First-principles data

formula; symmetry; system; method; remark; result
Y2Co2O7 (111); No. 227; -; r2SCAN; may be polar; surface energy 1.2 J/m²
B1 MgO (100); -; sites: 1; the study of adsorption in the RPA (on RPBE's orbitals and r2SCAN's structures); -; fluorine adsorption energy in the random phase approximation 2.00 eV